Calculated properties

NiRu7 (P-6m2), ε_biax = -0.5% in the (10-10) plane
functional: SCAN
density of states within about 0.2 eV of the Fermi energy: 1.050 states/eV per atom

Np (Im-3m)
functional: DFT-HSE06
density of states within about 0.2 eV of the Fermi energy: 2.326 states/eV per atom
mean Fermi velocity ⟨v_F⟩: 4.039 10⁵ m/s

MnCoNi2Al4 (P4/mmm)
functional: DFT-PBEsol
density of states within about 0.2 eV of the Fermi energy: 0.644 states/eV per atom
isotropic shear modulus μ (Hill approximation): 102.9 GPa
Hill Young's modulus E_H: 259.4 GPa
elastic tensor component C11: 349.0 GPa
elastic tensor component C12: 58.79 GPa
elastic tensor component C13: 132.8 GPa

Au5Zn3 (P4/mmm), at 5 GPa
functional: optPBE-vdW
density of states within about 0.2 eV of the Fermi energy: 0.245 states/eV per atom

In2Se (Fmm2), at 3 GPa
functional: DFT-HSE06
density of states within about 0.2 eV of the Fermi energy: 0.254 states/eV per atom
mean Fermi velocity ⟨v_F⟩: 10.53 10⁵ m/s

FeIr2Zn (P4/mmm)
functional: PBEsol+SOC
remark: not the ground state
density of states within about 0.2 eV of the Fermi energy: 0.879 states/eV per atom
largest local spin magnetic moment μ_spin: 1.597 μ_B
largest magnitude of the atomic orbital moment μ_L: 0.051 μ_B

CuAsSe4 (C2/m)
functional: MGGAC
density of states within about 0.2 eV of the Fermi energy: 0.502 states/eV per atom

VCuTe2 (P21/m)
functional: DFT-r2SCAN
density of states within about 0.2 eV of the Fermi energy: 0.238 states/eV per atom
spin polarization P close to the Fermi level: 88.99 %
largest local spin magnetic moment μ_spin: 2.148 μ_B

Sc5Sb (Cmmm), at 2 GPa
functional: DFT-PBEsol
density of states within about 0.2 eV of the Fermi energy: 1.486 states/eV per atom

FePt2Ni (Pmmm)
functional: DFT-PBEsol
density of states within about 0.2 eV of the Fermi energy: 1.142 states/eV per atom
mean Fermi velocity ⟨v_F⟩: 2.996 10⁵ m/s
spin polarization P close to the Fermi level: -25.87 %
largest local spin magnetic moment μ_spin: 2.934 μ_B
magnetocrystalline anisotropy per atom (positive favours an easy axis over an easy plane): -0.492 meV/atom
magnetocrystalline anisotropy energy density (positive for an easy axis): -6.009 MJ/m³

CdGa7 (Fm-3m)
functional: BLYP
density of states within about 0.2 eV of the Fermi energy: 0.413 states/eV per atom

AgCuCl6 (R-3), at 1.5 GPa
functional: DFT (LDA)
density of states within about 0.2 eV of the Fermi energy: 1.017 states/eV per atom

Ta3ZnN (Cmcm), at 4 GPa
functional: r2SCAN+SOC
density of states within about 0.2 eV of the Fermi energy: 0.317 states/eV per atom

TaSi3C4 (Amm2), at 12 GPa
functional: DFT-PBEsol
density of states within about 0.2 eV of the Fermi energy: 0.264 states/eV per atom

TaW7 (I4/mmm)
functional: DFT (LDA)
density of states within about 0.2 eV of the Fermi energy: 0.388 states/eV per atom

PdNi3Au3In3 (P3m1), -2.4% biaxial strain in the (0001) plane, other dimensions held
functional: DFT-r2SCAN
density of states within about 0.2 eV of the Fermi energy: 0.465 states/eV per atom
mean in-plane stress σ_∥ (positive = tensile): -8.062 GPa